{"formula": "LaSi₃Zn₄", "sg": "P4/mmm, no. 123", "xc": "r²SCAN", "La 5d electron count per atom (filled states)": 2.4, "occupied La 5d band center relative to the Fermi level [eV]": -3.64, "La 4f electron count per atom (filled states)": 0.3, "occupied La 4f band center relative to the Fermi level [eV]": -1.71, "Zn 3d electron count per atom (filled states)": 9.9, "occupied Zn 3d band center relative to the Fermi level [eV]": -8.22}
{"formula": "Co₅Fe", "sg": "Cmmm, no. 65", "xc": "r²SCAN", "Fe 3d electron count per atom (filled states)": 6.7, "occupied Fe 3d band center relative to the Fermi level [eV]": -3.39, "Co 3d electron count per atom (filled states)": 7.7, "occupied Co 3d band center relative to the Fermi level [eV]": -3.21}
{"formula": "C₁₃H₁₄OS", "sg": "P1̄, no. 2", "xc": "r2SCAN+rVV10", "S 3p electron count per atom (filled states)": 4.3, "DOS-weighted average of E − E_VBM over occupied S 3p states [eV]": -1.26}
{"formula": "HNPa₂Se₂", "sg": "Ibam, no. 72", "xc": "r²SCAN", "H 1s electron count per atom (filled states)": 1.0, "occupied H 1s band center relative to the Fermi level [eV]": -5.13, "Se 4p electron count per atom (filled states)": 4.3, "occupied Se 4p band center relative to the Fermi level [eV]": -3.76}
{"formula": "FeLuRbS₃", "sg": "P2₁/m, no. 11", "xc": "r2SCAN+rVV10", "Rb 4p electron count per atom (filled states)": 6.0, "DOS-weighted average of E − E_VBM over occupied Rb 4p states [eV]": -11.44, "Lu 5d electron count per atom (filled states)": 1.9, "Lu 4f electron count per atom (filled states)": 14, "DOS-weighted average of E − E_VBM over occupied Lu 4f states [eV]": -4.82, "Fe 3d electron count per atom (filled states)": 6.4}
{"formula": "PbPdF5", "sg": "C2/c", "xc": "r²SCAN", "F 2p electron count per atom (filled states)": 5.6, "DOS-weighted average of E − E_VBM over occupied F 2p states [eV]": -3.70}
{"formula": "AgCoO₈S₂", "sg": "P1̄, no. 2", "xc": "r2SCAN+U", "O 2p electron count per atom (filled states)": 4.9, "DOS-weighted average of E − E_VBM over occupied O 2p states [eV]": -3.51}
{"formula": "ZrTa5Ru6", "sg": "P2/m", "xc": "r²SCAN", "Zr 4d electron count per atom (filled states)": 3.0, "occupied Zr 4d band center relative to the Fermi level [eV]": -3.38, "Ta 5d electron count per atom (filled states)": 3.8, "occupied Ta 5d band center relative to the Fermi level [eV]": -3.19, "Ru 4d electron count per atom (filled states)": 7.3, "occupied Ru 4d band center relative to the Fermi level [eV]": -3.20}
{"formula": "In₄Pd₃RhSr₂", "sg": "P4̄m2, no. 115", "xc": "r²SCAN", "Rh 4d electron count per atom (filled states)": 8.6, "occupied Rh 4d band center relative to the Fermi level [eV]": -2.00, "Pd 4d electron count per atom (filled states)": 9.4, "occupied Pd 4d band center relative to the Fermi level [eV]": -3.14, "In 5s electron count per atom (filled states)": 1.3, "occupied In 5s band center relative to the Fermi level [eV]": -5.72}
{"formula": "Ra2NbMoO6", "sg": "Fm-3m", "xc": "r2SCAN+U", "Nb 4d electron count per atom (filled states)": 2.7, "DOS-weighted average of E − E_VBM over occupied Nb 4d states [eV]": -4.81, "Mo 4d electron count per atom (filled states)": 4.1, "DOS-weighted average of E − E_VBM over occupied Mo 4d states [eV]": -3.13, "O 2p electron count per atom (filled states)": 5.1, "DOS-weighted average of E − E_VBM over occupied O 2p states [eV]": -3.50}
{"formula": "BaClNO₃", "sg": "Pnma, no. 62", "xc": "r²SCAN", "Ba 5p electron count per atom (filled states)": 6.0, "DOS-weighted average of E − E_VBM over occupied Ba 5p states [eV]": -10.41, "N 2p electron count per atom (filled states)": 1.8, "DOS-weighted average of E − E_VBM over occupied N 2p states [eV]": -7.75, "Cl 3p electron count per atom (filled states)": 5.8, "DOS-weighted average of E − E_VBM over occupied Cl 3p states [eV]": -0.72}
{"formula": "AsC₂Hf₃", "sg": "P6₃/mmc, no. 194", "xc": "r²SCAN", "Hf 5d electron count per atom (filled states)": 2.9, "C 2p electron count per atom (filled states)": 3.4, "occupied C 2p band center relative to the Fermi level [eV]": -3.39, "As 4s electron count per atom (filled states)": 1.5, "occupied As 4s band center relative to the Fermi level [eV]": -11.34, "As 4p electron count per atom (filled states)": 3.7}
{"formula": "Bi₃InRb₆", "sg": "P2₁/m, no. 11", "xc": "r2SCAN+rVV10", "Rb 4p electron count per atom (filled states)": 6.0, "DOS-weighted average of E − E_VBM over occupied Rb 4p states [eV]": -12.43, "In 5s electron count per atom (filled states)": 1.2, "DOS-weighted average of E − E_VBM over occupied In 5s states [eV]": -5.19, "In 5p electron count per atom (filled states)": 2.0, "Bi 6s electron count per atom (filled states)": 1.8}
{"formula": "ordered Hg₀.₂₅Cd₀.₇₅Te", "sg": "P4̄m2, no. 115", "xc": "r2SCAN+rVV10", "Hg 5d electron count per atom (filled states)": 10, "DOS-weighted average of E − E_VBM over occupied Hg 5d states [eV]": -6.72, "Cd 4d electron count per atom (filled states)": 10, "DOS-weighted average of E − E_VBM over occupied Cd 4d states [eV]": -8.44, "Te 5s electron count per atom (filled states)": 1.9, "DOS-weighted average of E − E_VBM over occupied Te 5s states [eV]": -10.96}
{"formula": "PdPt₂V", "sg": "I4/mmm, no. 139", "xc": "r²SCAN", "V 3d electron count per atom (filled states)": 3.7, "occupied V 3d band center relative to the Fermi level [eV]": -2.06, "Pd 4d electron count per atom (filled states)": 9.2, "occupied Pd 4d band center relative to the Fermi level [eV]": -3.23, "Pt 5d electron count per atom (filled states)": 8.9, "occupied Pt 5d band center relative to the Fermi level [eV]": -3.65}
{"formula": "C₁₀H₁₂ClF₆N₄OPPtS", "sg": "P1̄, no. 2", "xc": "r2SCAN+rVV10", "O 2p electron count per atom (filled states)": 4.8, "DOS-weighted average of E − E_VBM over occupied O 2p states [eV]": -2.79, "N 2p electron count per atom (filled states)": 3.4, "DOS-weighted average of E − E_VBM over occupied N 2p states [eV]": -4.52, "H 1s electron count per atom (filled states)": 0.6, "DOS-weighted average of E − E_VBM over occupied H 1s states [eV]": -5.43}
{"formula": "La2ZnScS5", "sg": "Cmc21", "xc": "r²SCAN", "La 5d electron count per atom (filled states)": 1.8, "La 4f electron count per atom (filled states)": 0.2, "occupied La 4f band center relative to the Fermi level [eV]": -3.40, "Zn 3d electron count per atom (filled states)": 10, "occupied Zn 3d band center relative to the Fermi level [eV]": -8.73, "Sc 3d electron count per atom (filled states)": 1.7}
{"formula": "AsRb₃Se₄", "sg": "Pnma, no. 62", "xc": "r2SCAN+rVV10", "Rb 4p electron count per atom (filled states)": 6.0, "DOS-weighted average of E − E_VBM over occupied Rb 4p states [eV]": -10.34, "As 4s electron count per atom (filled states)": 1.5, "DOS-weighted average of E − E_VBM over occupied As 4s states [eV]": -12.06, "As 4p electron count per atom (filled states)": 2.9, "Se 4p electron count per atom (filled states)": 4.8}
{"formula": "Ca2IrPtGe4", "sg": "Amm2", "xc": "r²SCAN", "Ge 4p electron count per atom (filled states)": 3.0, "occupied Ge 4p band center relative to the Fermi level [eV]": -3.44}
{"formula": "C₇H₂F₄N₂O", "sg": "P2₁/c, no. 14", "xc": "r2SCAN+rVV10", "C 2p electron count per atom (filled states)": 2.3, "DOS-weighted average of E − E_VBM over occupied C 2p states [eV]": -6.16, "H 1s electron count per atom (filled states)": 0.4, "DOS-weighted average of E − E_VBM over occupied H 1s states [eV]": -8.86, "O 2p electron count per atom (filled states)": 4.7, "DOS-weighted average of E − E_VBM over occupied O 2p states [eV]": -4.00}
{"formula": "BaGaInMg₂", "sg": "I4mm, no. 107", "xc": "r²SCAN", "Ba 5p electron count per atom (filled states)": 6.0, "occupied Ba 5p band center relative to the Fermi level [eV]": -13.61, "In 5s electron count per atom (filled states)": 1.5, "occupied In 5s band center relative to the Fermi level [eV]": -5.42, "In 5p electron count per atom (filled states)": 3.2, "occupied In 5p band center relative to the Fermi level [eV]": -1.57}
{"formula": "Cr₆FeRh₅", "sg": "Immm, no. 71", "xc": "r²SCAN", "Cr 3d electron count per atom (filled states)": 4.9, "occupied Cr 3d band center relative to the Fermi level [eV]": -1.96, "Fe 3d electron count per atom (filled states)": 6.5, "occupied Fe 3d band center relative to the Fermi level [eV]": -3.39, "Rh 4d electron count per atom (filled states)": 8.3, "occupied Rh 4d band center relative to the Fermi level [eV]": -2.85}
{"formula": "Ac₂Cs₂O₆Pu", "sg": "C2/m, no. 12", "xc": "r2SCAN+U", "Pu 6d electron count per atom (filled states)": 1.4, "DOS-weighted average of E − E_VBM over occupied Pu 6d states [eV]": -2.80, "Pu 5f electron count per atom (filled states)": 4.8, "DOS-weighted average of E − E_VBM over occupied Pu 5f states [eV]": -1.14, "O 2p electron count per atom (filled states)": 4.8, "DOS-weighted average of E − E_VBM over occupied O 2p states [eV]": -2.14}
{"formula": "AgAu₆Zn₆", "sg": "P6/mmm, no. 191", "xc": "r²SCAN", "Ag 4d electron count per atom (filled states)": 9.9, "occupied Ag 4d band center relative to the Fermi level [eV]": -4.39, "Au 5d electron count per atom (filled states)": 9.8, "occupied Au 5d band center relative to the Fermi level [eV]": -4.76, "Zn 3d electron count per atom (filled states)": 10, "occupied Zn 3d band center relative to the Fermi level [eV]": -7.89}
{"formula": "Ti3Pd2Zn", "sg": "P4mm", "xc": "r²SCAN", "Ti 3d electron count per atom (filled states)": 2.9, "occupied Ti 3d band center relative to the Fermi level [eV]": -1.54, "Pd 4d electron count per atom (filled states)": 9.3, "occupied Pd 4d band center relative to the Fermi level [eV]": -3.82, "Zn 3d electron count per atom (filled states)": 9.9, "occupied Zn 3d band center relative to the Fermi level [eV]": -7.47}
{"formula": "CuInLaPd", "sg": "R3m, no. 160", "xc": "r²SCAN", "Cu 3d electron count per atom (filled states)": 9.7, "occupied Cu 3d band center relative to the Fermi level [eV]": -3.13, "In 5s electron count per atom (filled states)": 1.2, "occupied In 5s band center relative to the Fermi level [eV]": -6.07, "In 5p electron count per atom (filled states)": 2.3, "occupied In 5p band center relative to the Fermi level [eV]": -2.40}
{"formula": "BaFeP", "sg": "P4/nmm", "xc": "r2SCAN+rVV10", "Ba 5p electron count per atom (filled states)": 6.0, "occupied Ba 5p band center relative to the Fermi level [eV]": -14.22, "Fe 3d electron count per atom (filled states)": 6.8, "occupied Fe 3d band center relative to the Fermi level [eV]": -2.81, "P 3p electron count per atom (filled states)": 4.3, "occupied P 3p band center relative to the Fermi level [eV]": -3.92}
{"formula": "Rb5AuAs2", "sg": "P63/mmc", "xc": "r2SCAN+rVV10", "Rb 4p electron count per atom (filled states)": 6.0, "DOS-weighted average of E − E_VBM over occupied Rb 4p states [eV]": -12.51, "Au 5d electron count per atom (filled states)": 9.7, "DOS-weighted average of E − E_VBM over occupied Au 5d states [eV]": -3.97, "As 4s electron count per atom (filled states)": 1.8, "DOS-weighted average of E − E_VBM over occupied As 4s states [eV]": -9.47}
{"formula": "Cr₂LaMo₂O₁₂Sr₃", "sg": "Pm, no. 6", "xc": "r2SCAN+U", "Mo 4d electron count per atom (filled states)": 3.7, "DOS-weighted average of E − E_VBM over occupied Mo 4d states [eV]": -4.80, "O 2p electron count per atom (filled states)": 5.0, "DOS-weighted average of E − E_VBM over occupied O 2p states [eV]": -4.12}
{"formula": "BiPPd₆Sr₂", "sg": "Pmmn, no. 59", "xc": "r²SCAN", "P 3p electron count per atom (filled states)": 3.7, "occupied P 3p band center relative to the Fermi level [eV]": -4.52}
{"formula": "Fe₃MnP₂", "sg": "Pmc2₁, no. 26", "xc": "r²SCAN", "Mn 3d electron count per atom (filled states)": 5.7, "occupied Mn 3d band center relative to the Fermi level [eV]": -2.84, "Fe 3d electron count per atom (filled states)": 6.9, "occupied Fe 3d band center relative to the Fermi level [eV]": -2.42, "P 3p electron count per atom (filled states)": 3.8, "occupied P 3p band center relative to the Fermi level [eV]": -5.60}
{"formula": "Ag₂LaRh", "sg": "I4/mmm, no. 139", "xc": "r²SCAN", "La 5d electron count per atom (filled states)": 2.4, "occupied La 5d band center relative to the Fermi level [eV]": -2.50, "La 4f electron count per atom (filled states)": 0.3, "occupied La 4f band center relative to the Fermi level [eV]": -1.82, "Rh 4d electron count per atom (filled states)": 8.5, "occupied Rh 4d band center relative to the Fermi level [eV]": -1.88}